La2Ni4AgGe3 [P-4m2] by r2SCAN => states at the Fermi level 0.68 per eV per atom
Mg7Ag5In [Imm2] by r2SCAN => reflectance (450 nm) 82 %, reflectance (550 nm) 85 %, reflectance (633 nm) 83 %, reflectance (650 nm) 83 %
BaYAuSi3 [Fmmm] by r2SCAN => field gradient Vzz (Ba) -3.21 ×10²¹ V/m², field gradient's asymmetry (Ba) 0.90, quadrupole coupling size (Ba) 18.3 MHz, highest NQR line (Ba) 10.3 MHz, field gradient Vzz (Y) -2.30 ×10²¹ V/m², field gradient's asymmetry (Y) 0.55
HfPt2Au [P4/mmm] by r2SCAN => nearest neighbours (Pt–Pt) 2.82 Å, nearest neighbours (Hf–Pt) 2.83 Å, nearest neighbours (Pt–Au) 2.84 Å
K2NaAg3(CN)6 [P-31m] by r2SCAN shifted to the HSE06 gap => onset of direct absorption at 1 per μm 3.67 eV, calculated onset above band gap 0.00 eV, onset of direct absorption at 10 per μm 3.80 eV, direct absorption at 589 nm 0.00 per μm, efficiency of an ideal solar cell 0.5 μm thick by direct absorption 0.6 %
ordered Hf0.25Zr0.5Ti0.25 [I-4m2] by r2SCAN => elastic constant (C11) 106 GPa, elastic constant (C12) 82.3 GPa, elastic constant (C13) 82.5 GPa, elastic constant (C33) 123 GPa, elastic constant (C44) 56.8 GPa, elastic constant (C66) 56.8 GPa
HfTa4Nb3 [P4/mmm] by r2SCAN => interband ε2 (3 eV) 16, interband ε2 (5 eV) 17
Ti2Co2Pt2ZnAl [P-4m2] by r2SCAN => log moment slope with log volume 0.71, hydrostatic bulk modulus 187 GPa